compound  symmetry  method  remark  result
Nd3CuGeS7  P63  DFT-r2SCAN  signs depend on the cell's orientation  ions' part of the Pockels coefficient (r33) -1.01 pm/V; ions' part of the Pockels coefficient (r13) 0.60 pm/V; ions' part of the Pockels coefficient (r51) 0.07 pm/V; ions' part of the Pockels coefficient (r41) 0.07 pm/V
3R-molybdenum ditelluride  -  r²SCAN and r²SCAN+rVV10  signs depend on the cell's orientation  ions' part of the Pockels coefficient (r33) 0.12 pm/V; ions' part of the Pockels coefficient (r51) 0.02 pm/V; ions' part of the Pockels coefficient (r22) 0.08 pm/V; ions' part of the Pockels coefficient (r13) 0.01 pm/V
yttrium gold antimonide (Y3Au3Sb4)  I-43d, cubic  DFT-r2SCAN  signs depend on the cell's orientation  ions' part of the Pockels coefficient (r41) -0.55 pm/V
calcium silver rhodium fluoride (CaAgRhF6)  P4_2nm, tetragonal  DFT-r2SCAN  signs depend on the cell's orientation  ions' part of the Pockels coefficient (r13) 0.21 pm/V; ions' part of the Pockels coefficient (r51) -0.08 pm/V; ions' part of the Pockels coefficient (r33) 0.05 pm/V
lithium hydrazinium fluoroberyllate (LiBeN2H5F4)  Pna2_1, orthorhombic  DFT-r2SCAN  signs depend on the cell's orientation  ions' part of the Pockels coefficient (r13) 0.94 pm/V; ions' part of the Pockels coefficient (r51) 0.89 pm/V; ions' part of the Pockels coefficient (r33) 0.59 pm/V; ions' part of the Pockels coefficient (r23) -0.80 pm/V; ions' part of the Pockels coefficient (r42) 0.06 pm/V
GeSiON2  Cm, monoclinic  DFT-r2SCAN  signs depend on the cell's orientation  ions' part of the Pockels coefficient (r13) 0.69 pm/V; ions' part of the Pockels coefficient (r33) -0.01 pm/V; ions' part of the Pockels coefficient (r51) 0.21 pm/V; ions' part of the Pockels coefficient (r11) 0.00 pm/V; ions' part of the Pockels coefficient (r23) -0.10 pm/V; ions' part of the Pockels coefficient (r42) -0.04 pm/V
MgSc2HfO6  R3  DFT-r2SCAN  signs depend on the cell's orientation  ions' part of the Pockels coefficient (r33) 1.44 pm/V; ions' part of the Pockels coefficient (r11) -1.40 pm/V; ions' part of the Pockels coefficient (r22) -1.08 pm/V; ions' part of the Pockels coefficient (r13) -0.95 pm/V; ions' part of the Pockels coefficient (r51) -0.82 pm/V; ions' part of the Pockels coefficient (r41) -0.16 pm/V
gittinsite (CaZrSi2O7)  -  DFT-r2SCAN  signs depend on the cell's orientation  ions' part of the Pockels coefficient (r41) 2.07 pm/V; ions' part of the Pockels coefficient (r43) -1.58 pm/V; ions' part of the Pockels coefficient (r32) -1.11 pm/V; ions' part of the Pockels coefficient (r63) 0.49 pm/V; ions' part of the Pockels coefficient (r52) 0.45 pm/V; ions' part of the Pockels coefficient (r22) 0.33 pm/V